DFT results

We ran r²SCAN on a regular Si-Si bond with added H and OH near the interface of SiO2 on Si(001) (model 3) (1.6 Å into the Si from interface 1) (remark: one site in one model; one charge is only metastable; a lower structure may be missing; its rebonding leaves an atom further out short of a bond; its depth differs with its charge; the same calculation in HSE06 missed its lab check) and found that its Et − Ev (+1/0), Si is -0.54 eV.